Compound  Space group  Case  Theory  Electron work function [eV]
LaCoNiAs2  P4/nmm  (201) surface, no spin  r²SCAN  3.36
Tc2PdPt8  C2/m  (51-1) surface  r²SCAN  5.44
(112) TiW2Re surface  Immm  -  r²SCAN  4.76
Sc3CuGa2  P-3m1  (01-12) surface  r²SCAN  3.40
(001) Sc2MgZn3 surface  P4/mmm  -  r²SCAN  3.42
(10-1) Pt4B3 surface  C2/c  -  r²SCAN  5.13
(210) SrPtIn surface  Pnma  -  r2SCAN+rVV10  3.29
(0001) AgSn4Se8 surface  R-3m  -  r2SCAN+rVV10  4.60